First-principles data

Within GW (G0W0@HSE06), Sr2C2S (space group P4/nmm) (start: HSE06) is found to have a computed electronic band gap of 4.16 eV.
Within DFT-r2SCAN, Ni2La2I (space group R-3m, No. 166) is found to have a magnetization M of 0.00 μ_B/atom.
Within DFT-r2SCAN, UON (space group P4/nmm) is found to have a theoretical density of 11.69 g cm⁻³, a signed distance to the hull of all other phases (positive above) of -6 meV/atom and a cohesive energy of 6.99 eV per atom.
Within DFT-r2SCAN, AlCuZr (space group R-3m, No. 166) is found to have a computed electronic band gap of 0.00 eV.
Within DFT-r2SCAN, Cu3Fe6Mn5 (space group P4mm, No. 99) (remark: the magnetic order is undecided) is found to have a magnetization M of 1.08 μ_B/atom.
Within DFT-r2SCAN, Er3Au (space group P42/n) is found to have a theoretical density of 10.83 g cm⁻³ and a DOS(EF) of 1.11 per eV per atom.
TaAuZn (space group P63/mmc) was studied in DFT-r2SCAN, where its theoretical density equals 15.23 g cm⁻³, its signed distance to the hull of all other phases (positive above) equals 137 meV/atom, its cohesive energy equals 4.34 eV per atom and its DOS(EF) equals 0.69 per eV per atom.
Within r2SCAN fit to orders, Monte Carlo, zinc-blende CoO (transition: Néel) is found to have a Néel temperature TN from a fit to the energies of magnetic orderings of 91 K. Measurements on CoO (rocksalt, Fm-3m) find a Néel temperature of 291 K (bulk, approximate).
Within DFT-r2SCAN, delafossite TaCuN2 (space group R-3m, No. 166) is found to have a first-step gravimetric O2 capacity of 5.9 %.
Tl3HgBa2 (space group P3m1, No. 156) was studied in DFT-r2SCAN, where its magnetization M equals 0.00 μ_B/atom.
Mn4KAsTe3 (space group Cmcm, No. 63) was studied in r2SCAN+rVV10, where its theoretical density equals 4.38 g cm⁻³, its signed distance to the hull of all other phases (positive above) equals 36 meV/atom and its cohesive energy equals 3.46 eV per atom.
Pd2MnN (space group I4/mmm, No. 139) was studied in DFT-PBE, where its magnetization M equals 0.79 μ_B/atom.